DFT results

We ran SevenNet-l3i5 (machine-learned potential) on TiSe2O6 in P21/c and found that its formation enthalpy is -1.52 eV per atom.
We ran PET-OMAD-S (machine-learned potential) on InScAl2Sb4 in Pmm2 and found that its formation enthalpy is -0.14 eV per atom.
We ran DFT (PBE) on Er4FeAl6Si6 in Im-3m and found that its formation enthalpy is -0.45 eV per atom.
When Cu2PbSnSe4 in I-4 is calculated with DFT (PBE), the formation enthalpy is -0.27 eV per atom.